Simulation summary

cubic W (Im-3m), substitutional Al on the W site at the 1/2⟨111⟩ edge dislocation, 1/2⟨111⟩(110) slip system, dislocation line along ⟨112⟩, one defect every 7.7 Å along the dislocation by RPBE on PBEsol geometries (remark: the same calculation in r2SCAN missed its lab check) -> binding energy to the dislocation (positive = attractive) 0.71 eV
cubic Si (Fd-3m), Zn interstitial at the 90° Shockley partial dislocation, Burgers vector 1/6⟨112⟩, line along ⟨110⟩, glide plane (111), core structure: glide set, with the double-period reconstruction, one defect per 15.4 Å of line by dielectric-dependent r²SCAN hybrid on r²SCAN geometries (remark: the same calculation in r2SCAN missed its lab check) -> dislocation binding energy with the Fermi level at the middle of the band gap, positive if attractive, defect charge +1 in the bulk and 0 at the dislocation core 1.06 eV
cubic Mo (Im-3m), substitutional Ar on the Mo site at the 1/2⟨111⟩ screw dislocation, 1/2⟨111⟩ dislocation, line along ⟨111⟩, one defect every 8.1 Å along the dislocation by DFT (PBEsol) (remark: the same calculation in r2SCAN missed its lab check in other metals) -> binding energy to the dislocation (positive = attractive) 1.23 eV
hexagonal AlN (P6<sub>3</sub>mc), substitutional Ga on the Al site at a mixed-type threading dislocation with b = a + c, Burgers vector b = 1/3⟨11-23⟩, ξ ∥ [0001], glide plane (1-100), most stable core structure found, defect spacing of 10.0 Å along the dislocation line by dielectric-dependent r²SCAN hybrid on r²SCAN geometries (remark: the same calculation in r2SCAN missed its lab check in Si; may not be converged with the cell's size) -> defect–dislocation binding energy for q = 0, positive for attraction 0.28 eV
hexagonal GaN (P6<sub>3</sub>mc), phosphorus on the nitrogen sublattice at a threading edge dislocation with b = 1/3⟨11-20⟩, Burgers vector 1/3⟨11-20⟩, line along [0001], glide plane (1-100), core structure: 5/7 ring, one defect per 10.4 Å of line by r2SCAN meta-GGA (remark: this method missed its lab check in Si) -> E<sub>b</sub> to the dislocation, attraction positive, E<sub>F</sub> − E<sub>VBM</sub> = 51% of E<sub>g</sub>, q = +1 at the core and 0 in the bulk 2.85 eV, defect–dislocation binding energy for q = +1, positive for attraction 4.07 eV, defect–dislocation binding energy for q = 0, positive for attraction 2.86 eV
cubic SiC (F-43m), C vacancy at the C-core Lomer dislocation, Burgers vector 1/2⟨110⟩, line along ⟨110⟩, glide plane (001), core structure: 5/7 ring, one defect per 12.3 Å of line by HSE06 on r²SCAN geometries (remark: the same calculation in r2SCAN missed its lab check in Si; the crystal between the cell's cores is strongly sheared) -> defect–dislocation binding energy for q = +2, positive for attraction 1.46 eV, defect–dislocation binding energy for q = +1, positive for attraction 1.76 eV, defect–dislocation binding energy for q = 0, positive for attraction 2.03 eV
Rh (Fm-3m), Ni on Rh's site at the 1/2⟨110⟩ edge dislocation, Burgers vector 1/2⟨110⟩, line along ⟨112⟩, glide plane (111), one defect per 9.3 Å of line by RPBE on PBEsol geometries (remark: the same calculation in r2SCAN missed its lab check in other metals) -> binding energy to the dislocation (positive = attractive) 0.32 eV
cubic Cu (Fm-3m), substitutional Al on the Cu site at the 1/2⟨110⟩ edge dislocation, 1/2⟨110⟩(111) slip system, dislocation line along ⟨112⟩, one defect every 8.7 Å along the dislocation by DFT (PBEsol) (remark: the same calculation in r2SCAN missed its lab check) -> binding energy to the dislocation (positive = attractive) 0.13 eV
GaAs (F-43m), Ga vacancy at the Ga core of the 90° Shockley partial, Burgers vector 1/6⟨112⟩, line along ⟨110⟩, glide plane (111), core structure: glide set, with the double-period reconstruction, one defect per 16.0 Å of line by r2SCAN meta-GGA (remark: this method missed its lab check in Si) -> defect–dislocation binding energy for q = 0, positive for attraction 2.03 eV
cubic Ir (Fm-3m), Mn_Ir at the 60° 1/2⟨110⟩ dislocation, 1/2⟨110⟩(111) slip system, dislocation line along ⟨110⟩, one defect every 8.1 Å along the dislocation by r²SCAN on PBEsol geometries (remark: this method missed its lab check in other metals) -> binding energy to the dislocation (positive = attractive) 0.31 eV